First-principles data

Compound & Symmetry & System & Method & Magnetic moment [μB per atom] \\
\hline
Cu3Co & Pmmm, orthorhombic & ε_biax = +1% in the (001) plane & PBEsol & 0.37 \\